Computed values

At the r2SCAN level, Pr4W8Si8C3 in P4/mmm shows a volumetric mass density of 9.83 g/cm^3, a decomposition energy ΔE_d (compound minus competing phases) of 13 meV/atom and a D(E_F) of 0.40 per eV per atom.
According to r2SCAN, Mg2Ni2Al2O9 in #165 has a volumetric mass density of 4.50 g/cm^3, a decomposition energy ΔE_d (compound minus competing phases) of 89 meV/atom and an E_coh of 5.23 eV atom⁻¹.
According to r2SCAN+rVV10, Nb3TeBr3Cl4 in #156 has a volumetric mass density of 4.57 g/cm^3, a decomposition energy ΔE_d (compound minus competing phases) of 28 meV/atom and an E_coh of 4.27 eV atom⁻¹.
According to r2SCAN, PdPtS2 in #84 has a volumetric mass density of 8.74 g/cm^3, a decomposition energy ΔE_d (compound minus competing phases) of 16 meV/atom and an E_coh of 4.41 eV atom⁻¹.
At the r2SCAN+rVV10 level, Zn3Ge2Te5 in #160 shows a volumetric mass density of 5.83 g/cm^3 and a decomposition energy ΔE_d (compound minus competing phases) of 37 meV/atom.
At the r2SCAN level, AgGaSi2As4 in #82 shows a volumetric mass density of 4.96 g/cm^3, a decomposition energy ΔE_d (compound minus competing phases) of 52 meV/atom and an E_coh of 3.45 eV atom⁻¹.
According to r2SCAN, Rb2Si4O9 in #2 has a volumetric mass density of 2.51 g/cm^3, a decomposition energy ΔE_d (compound minus competing phases) of 47 meV/atom and an E_coh of 5.86 eV atom⁻¹. Experiment gives Rb2Si4O9 (amorphous) a density of 2.862 g/cm³.
At the PBEsol level, Cu3Ge15O26 in #6 shows a volumetric mass density of 6.22 g/cm^3, a decomposition energy ΔE_d (compound minus competing phases) of 40 meV/atom and a D(E_F) of 0.05 per eV per atom.